A neutral Pd antisite on the In site (PdIn) in Pd2Au3In3 [P31m] (24-atom supercell, referenced to the pure elements) was studied in mBEEF (remark: doubtful: it includes the strain energy of another functional's geometry), where its formation energy equals 0.68 eV.
Within r²SCAN, Co3In2O8 [C2/m] is found to have a lattice constant a of 10.37 Å, a lattice constant b of 5.723 Å, a lattice constant c of 4.834 Å, a density of 6.574 g/cm³, a mean distance to the nearest neighbour of 1.909 Å and a β of the conventional cell of 109.8 °.
the (100) NiCu2Al surface [I-4m2] (5.4-Å-thick slab) was studied in MS-PBEl (remark: doubtful), where its density of states within about 0.2 eV of the Fermi level equals 0.478 states/eV per atom.
Sn2Se3 [Pnma] was studied in SevenNet-l3i5 (machine-learned potential) (remark: without LO-TO splitting), where its highest zone-center phonon equals 201 cm-1.
Within HSEsol, Sc6SnSe5 [C2/m] is found to have a density of states within about 0.4 eV of the Fermi level of 0.442 states/eV per atom.
MgZn2Cd2HgTe6 [Cm] was studied in PET-OMat-S+D3(BJ) (machine-learned potential), where its shear modulus (Hill average) equals 14.56 GPa, its Young's modulus (Hill average) equals 39.10 GPa, its highest zone-centre vibration of the computed cell equals 264.3 cm⁻¹, its energy of mixing from Mg3Cd2HgTe6 and Zn3Cd2HgTe6 in the Cm structure equals 3.763 meV/atom, its Poisson's ratio (Hill average) equals 0.343 and its longitudinal speed of sound in a polycrystal equals 3.245 km/s.
the (110) Pt5Ni4Cu surface [P4/mmm] (5.7-Å-thick slab) was studied in r²SCAN, where its work function equals 5.18 eV.
HfZr2TiSi8 [Amm2] was studied in TM, where its density of states within about 0.4 eV of the Fermi level equals 0.282 states/eV per atom.
C replacing N (CN) (site 1 of 3) in HfTi5N5 [P-1] (substituted fraction x = 1/15) was studied in HSE, where its density of states within about 0.4 eV of the Fermi level equals 0.326 states/eV per atom.
MnFe11Pt4Pd2Ni2 [I4mm] was studied in GGA-PBEsol, where its magnetic moment equals 1.69 μB/atom.
A neutral Pd vacancy (VPd) (site 2 of 5) in MnPd14Au [P4/mmm] (32-atom supercell, referenced to the pure elements) was studied in r²SCAN, where its formation energy equals 1.03 eV.
Within N12, the (11-20) CaScBi2 surface [R-3m] (12.7-Å-thick slab) is found to have a work function of 3.89 eV.